Within r2SCAN+rVV10, a surface Pt atom (bonded to H and 9 Pt; 0.1 Å above the adsorbate-free surface's top heavy atom) beside the adsorbed product of the step NH2* → NH* + H* (earlier: NH2 is adsorbed alone) on clean (111) surface of platinum (coverage 0.94 per nm²) (remark: the program warned about the relaxation's electronic state; the product may have lower forms) is found to have a Pt-H bond distance of 1.54 Å, a shortest Pt-Pt bond distance of 2.74 Å and a longest Pt–Pt bond length of 2.87 Å.